DFT results

- monoclinic Ga2O3, In_Ga–Zn_Ga pair, charge 0, spin 1/2, on the Ga site with 4 O at a mean 1.84 Å and the Ga site with 6 O at a mean 2.00 Å, about Cs symmetry, nucleus: Ga with 6 O at 1.92 to 2.08 Å, 2.05 Å from the atom with the most spin, mean of 2 alike: HSE06 (remark: the isotropic part lacks core polarization) isotropic ⁶⁹Ga hyperfine coupling a -50.8 MHz, axial ⁶⁹Ga hyperfine coupling b (A∥ = a + 2b) -0.64 MHz
- wurtzite GaN in P63mc, As on N's site next to Li on Ga's site, charge -1, spin 1/2, about C3v symmetry, nucleus: Ga with 4 N at 1.89 to 1.97 Å, 3.57 Å from the atom with the most spin, mean of 6 alike: r2SCAN on HSE06 geometries (remark: the isotropic part lacks core polarization; in a test radical the isotropic part was over 25% off the all-electron value) isotropic ⁶⁹Ga hyperfine coupling a -16.8 MHz, axial ⁶⁹Ga hyperfine coupling b (A∥ = a + 2b) 0.31 MHz
- GaAs, Au_Ga, charge +1, spin 3/2, about C3v symmetry, nucleus: Ga with 4 As at 2.45 to 2.46 Å, 4.03 Å from the atom with the most spin, mean of 6 alike: DD-PBE0 on HSE06 geometries (remark: the ground state is unsure; the isotropic part lacks core polarization) isotropic ⁶⁹Ga hyperfine coupling a -7.75 MHz, axial ⁶⁹Ga hyperfine coupling b (A∥ = a + 2b) 1.77 MHz